Simulation summary

r2SCAN run on fct CoPt, Ni_{Pt}, 1-in-16 replacement finished: DOS within ~0.4 eV of E_F = 0.839 states/eV per atom, degree of spin polarisation around E_F = -64.25 %, total spin moment m_s of the cell = 38.73 μ_B, maximum local spin moment = 2.105 μ_B
rVV10 run on rhombohedral titanium dichloride (space group R3m), 2D sheet, number of layers: 2 finished: electron band mass = 1.57 mₑ
r2SCAN run on TiPtCuAl (space group F-43m), neutral Al-on-Pt antisite, 32-atom cell finished: DOS within ~0.4 eV of E_F = 0.404 states/eV per atom
r2SCAN run on orthorhombic Ti8Cd2CuAg (space group Pmm2) finished: mean atomic volume = 17 Å³/atom
SOGGA run on LaRu2SiP (space group Fmm2) finished: mean atomic volume = 17 Å³/atom
HSE06 run on orthorhombic Y4CoNi2Ga (space group Pmm2) finished: DOS within ~0.4 eV of E_F = 0.564 states/eV per atom
r2SCAN run on hexagonal Ti6AuAs2 (space group P-62m), (10-10) surface plane, 12.1 Å thin film finished: γ_surf = 2.0 J m-2
PBEsol+SOC run on rhombohedral Ce2SeF4 (space group R-3m), Cl_{F} (6-fold site), 25% Cl substitution (remark: doubtful: the moment doesn't fit the electron count, so bands are partly filled on this k-mesh) finished: total spin moment m_s of the cell = 1.868 μ_B, maximum local spin moment = 0.930 μ_B, largest single-atom μ_orb (magnitude) = 1.250 μ_B